First-principles data

Formula	Space group	System	Functional	Volume [Å³/atom]
orthorhombic Pt4Zr2HfGe4	Immm	at 8 GPa	HSE06	16